Mn solute at the hcp Ru (21-31) twin boundary, substituting for Ru, 3.21 solute atoms per nm²
functional: r2SCAN
closest Mn-Ru approach: 2.37 Å
Q_Bader of solute Mn: 0.67 e
expansion normal to the boundary relative to the clean boundary: -0.05 Å
magnetic moment of the Mn solute: 3.09 μB